{"formula": "α-GaN", "case": "B-N pair (B_Ga–N_i), charge +1, spin 1, about Cs symmetry, nucleus: Ga with 4 N at 1.90 to 1.96 Å, 2.74 Å from the atom with the most spin, mean of 2 alike", "xc": "PBEsol on HSE06 geometries", "remark": "the isotropic part lacks core polarization", "Fermi contact term for ⁶⁹Ga [MHz]": 72.3, "b(⁶⁹Ga) (axial hf term, A∥ = a + 2b) [MHz]": 11.8}
{"formula": "underdense amorphous InGaZnO4 of density 4.75 g/cm³", "case": "O atom (bonded to 1 Ga and 2 Zn; 3.97 Å from the defect) at interstitial H (charge -1; as a hydroxyl; nearest metals Ga at 2.4 Å, Zn at 2.7 Å, In at 2.7 Å, In at 2.9 Å and Ga at 2.9 Å)", "xc": "LAK on r2SCAN geometries", "remark": "such values missed their lab check; a learned potential made the glass; it may ionize in a larger cell; metals trap two of the electrons, and in HSE06 such forms are almost never as stable as charge +1", "electric quadrupole coupling constant C_Q of the O-17 nucleus [MHz]": 4.95}
{"formula": "Re2Al", "sg": "I4/mmm", "case": "Al vacancy", "xc": "RPBE + dilute-defect thermodynamics with r2SCAN vibrations", "remark": "the same calculation in r2SCAN missed its lab check on diffusion in compounds", "lg cd at thermal equilibrium, 400 °C, stoichiometric material, cd per lattice site": -19.3, "base-10 logarithm of the equilibrium number of defects per lattice site at 400 °C in off-stoichiometric material with 0.2 at.% excess aluminum": -23.8, "base-10 logarithm of the equilibrium number of defects per lattice site at 400 °C in off-stoichiometric material with 0.2 at.% excess rhenium": -14.7}
{"formula": "wurtzite CoO(0001) with 5.7 bridging OH per nm² (a model of cobalt's native oxide)", "case": "acetic acid adsorbed, 1.40 nm² cell, gas at 10 Pa", "xc": "transition-state theory on HSE06-D3(BJ)//r2SCAN+rVV10", "remark": "not checked against measurements", "common logarithm of the fraction of sites occupied by the intact molecule at equilibrium at 250 °C, disregarding reactions": -5.9}
{"formula": "S + Lu system (two neutral atoms in free space)", "case": "lowest electronic state found, classical scattering by the repulsive part of the potential, by centre-of-mass energy", "xc": "scalar-relativistic r2SCAN", "remark": "not checked against measurements", "σm at 100 eV [Å²]": 3.99, "σm at 300 eV [Å²]": 2.46, "σm at 1000 eV [Å²]": 1.29, "σm at 3000 eV [Å²]": 0.668}
{"formula": "the gas-phase reaction [B(NEtMe)3]2 → 2 B(NEtMe)3", "xc": "ωB97M-V//PBE0-D3(BJ)", "remark": "not checked against measurements; a species has a lower, rearranged form; the dimer is a loose pair", "298 K dissociation enthalpy [kJ/mol]": 31.1, "reaction Gibbs energy, ΔrG, at T = 298 K and p = 1 bar [kJ/mol]": -21, "reaction Gibbs energy, ΔrG, at T = 500 K and p = 1 bar [kJ/mol]": -61, "reaction Gibbs energy, ΔrG, at T = 700 K and p = 1 bar [kJ/mol]": -101}
{"formula": "Co_i (intralayer) in free-standing monolayer 2H-MoSe2", "xc": "r2SCAN+rVV10", "preferred charge state when the Fermi level lies at the middle of the band gap [e]": 0.00}
{"formula": "α-cristobalite SiO2(101) with 4.9 single silanols per nm²", "case": "etch step (*O)3Si(CF3) + HCl(g) → (*O)2SiCl(CF3) + *OH (HCl breaking the Si-O back bond), 1.63 nm² cell", "xc": "HSE06-D3(BJ)//r2SCAN+rVV10", "remark": "r2SCAN+rVV10 missed its lab check on barriers", "energy barrier from the adsorbed reactants to the transition state [eV]": 1.66, "transition-state energy minus the sum of the isolated reactant energies [eV]": 1.26, "reverse barrier [eV]": 0.98}